r2SCAN+D3(BJ) run on HfZrSe2Te2 (P2/m), two-dimensional structure, 1-layer slab finished: energy of cleavage = 0.3 J/m2
MACE-MPA-0+D3(BJ) (machine-learned potential) run on Ge2CO2 (I-4m2), two-dimensional structure, 2 layers thick finished: energy of cleavage = 0.8 J/m2
PBE+D3(BJ) run on NiSe (P4/nmm), sheet, 2 layers finished: energy of cleavage = 0.9 J/m2
PBE+D3(BJ) run on Janus SnSSe, two-dimensional structure, 2 layers thick finished: energy of cleavage = 0.4 J/m2
PBE+D3(BJ) run on In2SeS (P-3m1), two-dimensional structure, 4 layers thick finished: energy of cleavage = 0.3 J/m2
MACE-MPA-0+D3(BJ) (machine-learned potential) run on scandium sesquitelluride (R-3m), two-dimensional structure, 1-layer slab finished: energy of cleavage = 0.4 J/m2
DFT-LDA run on boron nitride (P-6m2), two-dimensional structure, 2 layers thick finished: energy of cleavage = 0.2 J/m2
PBE+D3(BJ) run on Bi3SbSe2Te4 (Cm), two-dimensional structure, 1-layer slab finished: energy of cleavage = 0.5 J/m2
PBE+D3(BJ) run on MoSSe (P-3m1), two-dimensional structure, 5 layers thick finished: energy of cleavage = 0.6 J/m2
rev-vdW-DF2 run on α-Hg2MoO4 (C2/c), sheet, 1 layer finished: energy of cleavage = 0.5 J/m2
optB88-vdW run on molybdic oxide-II (P21/m), two-dimensional structure, 2 layers thick finished: energy of cleavage = 0.5 J/m2
PBE+D3(BJ) run on tungsten(IV) sulfide (Pmn21), two-dimensional structure, 2 layers thick finished: energy of cleavage = 0.6 J/m2